First-principles data

RPBE ΔSCF on r²SCAN+rVV10 geometries gives a Ti atom (bonded to 4 Br, and to 4 Rh of the surface) of intact adsorbed TiBr4 on Rh(111) (clean surface) (coverage = 1.01/nm2) (remark: its lab check passed, but had no case like this; partly dissociated, with a bond stretched by over 18%; its calibration, in a metal, may not carry over; less sure for a transition metal in a compound) a core-level Ti 2p3/2 binding energy (from the Fermi level, calibrated to one measured line) of 454.63 eV.
r²SCAN molecular dynamics predicts that the recoil ejection of CuH from the surface of (111)-oriented copper with 1.5 × 10¹⁴ hydrogen atoms/cm² added to its bare surface (CuH with its shared ligands kicked outward normal to the surface, its Cu bonded to 9 surface Cu atoms and its H atoms making 2 bonds to surface Cu, Cu 0.96 Å under the uppermost atom, 0.66 nm², 0 K, one run at 4.856 eV recoil) has a kinetic energy of the CuH along the normal (at 13.99 fs) of 4.43 eV, a kinetic energy of the CuH along the normal (at 29.39 fs) of 3.90 eV, a kinetic energy of the CuH along the normal (at 44.79 fs) of 3.05 eV, a kinetic energy of the CuH along the normal (at 62.39 fs) of 2.19 eV, a kinetic energy of the CuH along the normal (at 82.19 fs) of 1.46 eV and a kinetic energy of the CuH along the normal (at 110.79 fs) of 0.81 eV.
HSE06-D3(BJ)//r²SCAN+rVV10 with a ωB97M-V cluster correction gives the reaction BH2* → BH* + H* (decomposition of an adsorbed fragment; the group's H moves to a surface C atom that is bonded to its site) at two bonded surface atoms (C-BH2 and bare C) on otherwise H-covered diamond(110) (1.07 nm² cell) (remark: r2SCAN+rVV10 missed its lab check on barriers; other bonds change too; the surface rearranged as it relaxed) an activation barrier of 1.36 eV and a reverse barrier of 1.17 eV.
HSE06 ΔSCF on r²SCAN+rVV10 geometries predicts that a surface F atom (bonded to Al, and to Mo of the adsorbate; 0.1 Å below the adsorbate-free surface's top heavy atom) beside intact adsorbed MoO2Cl2 on F-covered AlN(0001) (3 F per 4 topmost Al) (coverage = 1.00/nm2) (remark: its lab check passed, but had no case like this; the slab has an unscreened polarization field; the slab's own field lowers the top's lines by roughly 0.55 eV against the substrate's; a bond of the surface opens) has a core-level F 1s binding energy (from the vacuum level of the adsorbate-free surface, calibrated to one measured line) of 691.76 eV.
ωB97X-D3(BJ) predicts that the gas-phase reaction MoO2Br2 + Si(CH3)(OSiH3)3 → MoO2(CH3)Br + SiBr(OSiH3)3 (second reactant: a molecular model of a methyl; surface modeled: a low-k organosilicate) has a reaction entropy at 298 K and 1 bar of 21.5 J/(mol K).
rev-vdW-DF2 predicts that solid Zn4(C4H10NO)4(Me)4 (C4H10NO has SMILES CCN([O-])CC) (P21/c molecular crystal with 4 formula units in the primitive unit cell) has a density of 1.536 g/cm³ and a lattice constant along the unique axis of 17.209 Å.
HSE gives Ga on Hf's site next to interstitial H in HfZrO4 (Pc) (polar orthorhombic phase, Hf and Zr in alternate (001) planes, charge +1, spin 1/2, about C1 symmetry, nucleus: H with 1 O at 0.98 Å and 1 Zr at 2.42 Å, part of the defect, 3.43 Å from the atom with the most spin) (remark: a lower, rearranged state exists) a principal ¹H hyperfine value (smallest in size) of -0.62 MHz, a principal ¹H hyperfine value (middle in size) of -2.48 MHz and a principal ¹H hyperfine value (largest in size) of 3.29 MHz.
rev-vdW-DF2 gives a 1T-PtSe₂-monolayer-supported Au4 cluster (most stable structure located, not reacted with the substrate) (remark: the same calculation in r2SCAN+rVV10 missed its lab check) a binding energy per atom against isolated adatoms (positive if bound) of 0.71 eV, an energy to detach one atom as an isolated adatom of 0.99 eV, an energy per atom relative to the bulk metal of 1.19 eV, a binding energy per atom against free atoms (positive if bound) of 2.18 eV and an energy to split into adsorbed clusters of 2 and 2 atoms of 1.24 eV.
PBE0-D3(BJ)/SMD//B3LYP-D4 gives the aqueous oxidation of the Si-H bond of SiH₂(SiH₃)-H (a cluster model of silicon) by H₂O₂ with HF (+3 explicit H2O, [preassociated etchant] = 1 M, stepwise oxidation) (remark: this method missed its lab check) a Gibbs energy of the reactant complex relative to the separated reactants (25 °C) of 27.6 kJ/mol, a Gibbs energy of the first transition state relative to the separated reactants (Si-F forms and 2 H transfers, 25 °C) of 86.3 kJ/mol, a Gibbs energy of the intermediate relative to the separated reactants (adduct, 25 °C) of 78.8 kJ/mol, a Gibbs energy of the second transition state relative to the separated reactants (H-O forms, Si-H breaks, O-O breaks and H transfer, 25 °C) of 129.9 kJ/mol and a Gibbs energy of the product complex relative to the separated reactants (25 °C) of -394.1 kJ/mol.
HSE06 (partly with r²SCAN force constants) + T-matrix and Boltzmann transport gives Be at the Ga position in ZnInGaO₄ (R3m, #160) (ordered approximant, +1 charged defect, excl. free-carrier scattering, directional avg.) (remark: the same calculation in r2SCAN missed its lab check on dopants that give free carriers; the defect's scattering is probably a little low; the real, disordered material conducts heat much less well) a lattice thermal conductivity at 300 K (1e17 defects/cm³) of 24.6 W/(m K), a lattice thermal conductivity at 300 K (1e18 defects/cm³) of 24.5 W/(m K), a lattice thermal conductivity at 300 K (1e19 defects/cm³) of 23.4 W/(m K), a lattice thermal conductivity at 300 K (1e20 defects/cm³) of 18.4 W/(m K) and a lattice thermal conductivity at 300 K (1e21 defects/cm³) of 10.6 W/(m K).
GGA-PBEsol gives rutile TiO2 with 1 Nd for Ti and 1 interstitial H in 16 formula units (lowest arrangement found, stress-free, space group P1, the ideal rutile cell's axes a ≤ b) (remark: the same calculation in r2SCAN+rVV10 missed its lab check; the rutile cell is partly reconstructed; the rutile cell can't hold a distortion that may lower it; the cell is polar, so this may be a frozen ferroelectric's response; undoped rutile TiO2 comes out much too soft) a soft-mode frequency along a of 108 cm-1, a soft-mode frequency along b of 46 cm-1, a soft-mode frequency along c of 46 cm-1, a soft-mode share of the ionic permittivity along a of 0.11, a soft-mode share of the ionic permittivity along b of 0.20 and a soft-mode share of the ionic permittivity along c of 0.15.
r²SCAN+rVV10//rev-vdW-DF2 predicts that SiH₃CH₃* → SiH₂CH₃* + H* on the Si-terminated tetragonal MoSi₂(112) surface with 2.4 (CH₃)₃CN/nm² preadsorbed (surface cell area 1.65 nm²) (remark: the same calculation in rev-vdW-DF2 missed its lab check on clean surfaces' barriers) has an activation barrier from the adsorbed reactant of 1.17 eV, a reverse activation barrier from the separately adsorbed products of 1.98 eV and an energy of the transition state relative to the gas-phase reactant of 0.89 eV.
rev-vdW-DF2//r²SCAN+rVV10 predicts that the reaction Al(CH3COO)3* → Al(CH3COO)3(g) at the added Al atom (originally bonded to 5 F) on α-AlF₃(01-12) with one extra AlF₃ formula unit (1.92 nm² surface cell) (remark: not checked against measurements; a state is an ion pair, not a neutral adsorbed molecule; a state may be metastable) has a desorption energy of the etch product of 3.74 eV.
optB88-vdW on rev-vdW-DF2 geometries gives an ordered monolayer of the phosphonic acid C11H25O3P (R-PO(OH)2 → RPO3H* + H*, R = undecyl, H* on a surface anion) on bare w-ZnO(10-10) (grafting density 2.39 molecules/nm², 2 per simulation cell) (remark: this kind of calculation missed its lab check; such changes were mostly too negative; protons moved, so the layer isn't quite the equation's product) a change in work function on coating (the step in the vacuum level, with no band bending) of -0.14 eV.
ωB97M-V/C-PCM//B3LYP-D4 gives the reaction Si(SiH₃)F₂-SiH₃ + OH⁻ (Si-Si cleavage, aqueous, Si cluster model) (1 further explicit water, [etchant] = 1 M, associative path, not the lowest found) (remark: this method missed its lab check; rough, as a constrained structure stands in for a saddle; with so few waters the barrier may be far off) a Gibbs energy barrier at 25 °C (largest rise from the reactants or any minimum reached first) of 36.7 kJ/mol.
r²SCAN gives a free-standing (111) slab, 1.85 nm thick, of TiAl (P4/mmm, #123) (slab of 8 atomic layers, Miller indices based on the 4-atom cell) (remark: magnetic here, unlike the bulk, perhaps spuriously) a relaxed interlayer spacing (layers 1 and 2 from the top) of 2.305 Å, a relaxed interlayer spacing (layers 2 and 3 from the top) of 2.313 Å and a relaxed interlayer spacing (layers 3 and 4 from the top) of 2.316 Å.